## fourth transition state in the aqueous cleavage of the B-N bond of B(NH2)2-NHB(NH2)2 (a cluster model of boron nitride) by HF, 3 further explicit waters, etchant at 1 mol/L, associative path; at this point: B-N breaks
ωB97M-V/SMD//B3LYP-D4 results
Wiberg bond index of the B–N bond to the leaving group: 0.24
IAO atomic charge at the B centre: 0.88 e
IAO atomic charge on the departing N atom: -0.79 e